First-principles data

r²SCAN+rVV10 gives K2NaPaSe4 [P2/m] a Bader volume averaged over K sites of 21.7 Å3, a Bader volume averaged over Na sites of 9.5 Å3, a Bader volume averaged over Pa sites of 20.4 Å3 and a Bader volume averaged over Se sites of 40.0 Å3.